* orthorhombic LiGeS2 (space group Pbam): hybrid DFT (HSE06) volume 21.9 Å^3/atom
* orthorhombic AgCa3Si3 (space group Imm2): DFT (r2SCAN) volume 23.5 Å^3/atom